rhombohedral lithium metaarsenate [R3c, #161] | r²SCAN | magnetic moment per atom 0.00 Bohr magnetons per atom
argyrodite Ag7PS6 | r²SCAN | magnetic moment per atom 0.00 Bohr magnetons per atom
hexagonal Ho-Zn-In compound HoZnIn [P63/mmc, #194] | r²SCAN (remark: 4f moments left out) | magnetic moment per atom 0.00 Bohr magnetons per atom
Ba3Sn2 [R-3] | HSE (remark: the magnetic order is undecided) | magnetic moment per atom 0.05 Bohr magnetons per atom
tetragonal CaCu4P3 (calcium copper phosphide) [P4/mmm, #123] | r²SCAN | magnetic moment per atom 0.00 Bohr magnetons per atom
rutile hafnia | B3LYP | magnetic moment per atom 0.00 Bohr magnetons per atom
FeSiO3 [C2/c] | r2SCAN+U | magnetic moment per atom 0.00 Bohr magnetons per atom
chalcopyrite SnMgP2 | r2SCANh | magnetic moment per atom 0.00 Bohr magnetons per atom
orthorhombic La2HfO5 (lanthanum hafnium oxide) [Pnma, #62] | r²SCAN | magnetic moment per atom 0.00 Bohr magnetons per atom
tetragonal Na-Sr compound Na8Sr [I4/mmm, #139] | r²SCAN | magnetic moment per atom 0.00 Bohr magnetons per atom
hexagonal Bi3OTe3 [P63/m, #176] | r2SCAN+rVV10 | magnetic moment per atom 0.00 Bohr magnetons per atom
tetragonal Zn2SnS4 (zinc tin sulfide) [I-42m, #121] | HSE | magnetic moment per atom 0.00 Bohr magnetons per atom